First-principles data

[PBEsol] SrMg3PbN4 (P1), P1 order with 46% unlike pairs (remark: doubtful: it relaxed to a cell whose proportions differ from the given one's by over 8%): E − E(Cm order, 46% unlike pairs) = 7.378 meV/atom